Q: What does r2SCAN give for a normal Si-Si bond with added hydrogen near the Si(001)/SiO<sub>2</sub> interface in model 3 (1.6 Å from interface 1 on the Si side) (remark: one site in one model; shallow levels aren't counted; the passivant doesn't stay bonded at the defect; the defect moves or rebonds away from this site)?
A: The q(E<sub>F</sub> = E<sub>VBM</sub>), Si is 1 e and the q at E<sub>F</sub> = E<sub>CBM</sub> of Si is 0.00 e.